Computed values

Compound & Symmetry & Functional & Remark & Result \\
\hline
Nb7Ni6 intermetallic & R-3m, no. 166 & PBEsol & - & volume 14.0 Å³/atom \\
titanium tungsten oxide TiWO5 & I4mm, no. 107 & PW91 & doubtful & conduction-band effective mass 0.37 mₑ \\